| crystal | case | functional | remark | result |
|---|---|---|---|---|
| dried amorphous SiO₂ surface with strained, exposed Si and a free OH density of 1.4 nm⁻² | C atom (bonded to 3 H and C; 1.1 Å above the adsorbate-free surface's top heavy atom; one of 2 alike) of intact adsorbed SiH2(NEt2)2, surface coverage 0.69 nm⁻² | HSE06 ΔSCF on r2SCAN+rVV10 geometries | its lab check passed, but had no case like this; one small patch, and a learned potential made the glass; the surface is metastable, as it has a lower form; at best metastable, as a reacted form is lower | C 1s core-level binding energy (CLBE, from the surface's pre-adsorption vacuum level, aligned to one measured peak) 290.71 eV |
| hydroxyl-terminated monoclinic HfO₂ (-111) (terminal OH: 2.3 nm⁻², bridging OH: 2.3 nm⁻², H₂O: 2.3 nm⁻²) | C atom (in C5H7O2; bonded to O and 2 C; one of 2 alike) of reacted acetylacetone (enol) (split into C5H7O2 (on Hf) and H (on O)), surface coverage 0.76 nm⁻² | r2SCAN ΔSCF on r2SCAN+rVV10 geometries | its lab check passed, but had no case like this; other products may be lower | C 1s core-level binding energy (CLBE, from the surface's pre-adsorption vacuum level, aligned to one measured peak) 291.84 eV |
| bare Mo(110) | C atom (bonded to H, 2 C and Mo, and to Mo of the surface; one of 2 alike) of intact adsorbed Mo(C6H6)2, coverage 0.89 per nm² | r2SCAN ΔSCF on r2SCAN+rVV10 geometries | its lab check passed, but had no case like this; partly dissociated, with a bond stretched by over 18% | C 1s binding energy (referenced to the Fermi level, calibrated to one measured line) 284.33 eV |
| Si(100)-(2×1), with one F on each dimer atom | C atom (in C4H10Al; bonded to 2 H, C and Al; one of 2 alike) of reacted AlEt3 (split into C4H10AlF (with F from the slab, on F) and C2H5 (on Si)), coverage 0.85 per nm² | PBEsol ΔSCF on r2SCAN+rVV10 geometries | its lab check passed, but had no case like this; other products may be lower | C 1s core-level binding energy (CLBE, from the surface's pre-adsorption vacuum level, aligned to one measured peak) 289.01 eV |
| hydroxylated α-Al₂O₃(0001) surface with 15.3 bridging OH groups per nm² | C atom (in a molecule with no bond to the surface; bonded to 2 H and 2 C) of intact adsorbed EtCOOH, surface coverage 0.73 nm⁻² | HSE06 ΔSCF on r2SCAN+rVV10 geometries | - | C 1s core-level binding energy (CLBE, from the surface's pre-adsorption vacuum level, aligned to one measured peak) 290.38 eV |
| bare (110)-oriented surface of rutile-structured TiO₂ | C atom (in C5H7O2; bonded to H and 2 C) of reacted acetylacetone (enol) (split into C5H7O2 (on Ti) and H (on O)), surface coverage 0.87 nm⁻² | PBEsol ΔSCF on r2SCAN+rVV10 geometries | other products may be lower | C 1s core-level binding energy (CLBE, from the surface's pre-adsorption vacuum level, aligned to one measured peak) 290.12 eV |